[GGA-PBE] ordered Sn1.5Ge1.5As4 (space group R3, No. 146), uniaxial [0001] strain of -3% (remark: without LO-TO splitting): highest zone-center phonon frequency = 243 cm-1
[r2SCAN meta-GGA] CsLiZnF4 (space group P4/mmm, No. 123): lattice constant a = 4.037 Å, lattice constant c = 6.934 Å, density = 4.132 g/cm³, mean distance to the nearest neighbour = 2.162 Å, shortest distance from F to its first shell of neighbours = 1.950 Å, longest distance from F to its first shell of neighbours = 2.018 Å
[r2SCAN meta-GGA] W3MoO12 (space group I4mm): volume = 14.0 Å³/atom
[r2SCAN meta-GGA] Sn2TiTaO6 (space group P4/mmm, No. 123): density = 7.346 g/cm³, mean distance to the nearest neighbour = 2.128 Å, lattice constant a = 3.987 Å, lattice constant c = 7.996 Å, mean distance from the Sn site to its 12 nearest neighbours = 2.828 Å
[GGA-PBE] LiCuHgI4 (space group P222): lowest optical phonon at the zone centre (negative if imaginary) = 32.17 cm⁻¹
[r2SCAN meta-GGA] ordered Ge0.5SiSn0.5C (space group Imm2, No. 44) (remark: doubtful: it includes the strain energy of another functional's geometry): formation energy = 0.35 eV/atom
[r2SCAN meta-GGA] Pt2SSe3, sheet, +1.2% biaxial strain in its plane (remark: doubtful): ionization energy = 6.25 eV
[GGA-PBEsol] ordered Mg0.125Zn0.125Hg0.75Se0.125S0.125Te0.75 (space group R3m, No. 160), -0.75% (0001) biaxial strain: strain normal to the (0001) plane = 0.575 %
[GGA-PBE] CrMoN2 (space group P-3m1, No. 164), under biaxial strain of +2.4% in the (0001) plane, other dimensions fixed (remark: doubtful): mean distance to the nearest neighbour = 2.106 Å, shortest distance from N to its first shell of neighbours = 2.077 Å, longest distance from N to its first shell of neighbours = 2.194 Å
[r2SCAN meta-GGA] Cd6SeSTe4 (space group P3, No. 143): lattice constant a = 7.799 Å, lattice constant c = 7.376 Å, density = 5.538 g/cm³, mean distance to the nearest neighbour = 2.688 Å
[r2SCAN meta-GGA] In2AlAs3 (space group P3m1, No. 156): formation energy = -0.45 eV/atom
[r2SCAN meta-GGA] 15R-ZnS (space group R3m, No. 160), at p = 12 GPa: calculated band gap = 3.41 eV; vs measured: ZnS (phase not stated) at ambient pressure: band gap = 3.66 eV (300 K, direct)
[PET-OMat-S (machine-learned potential)] MnCoB (space group Pnma, No. 62) (remark: not the ground state): formation energy = -0.34 eV/atom
[optB88-vdW] BiSc3Se2Te4 (space group R3m, No. 160): mean electron effective mass = 0.74 m_e
[GGA-PBEsol] Pb2SbNbO6 (space group Amm2, No. 38), -1.2% (001) biaxial strain: volume = 16.0 Å³/atom
[r2SCAN meta-GGA] VWCN (space group R3m, No. 160): density of states within about 0.2 eV of the Fermi level = 0.424 states/eV per atom, mean Fermi velocity = 4.648 10⁵ m/s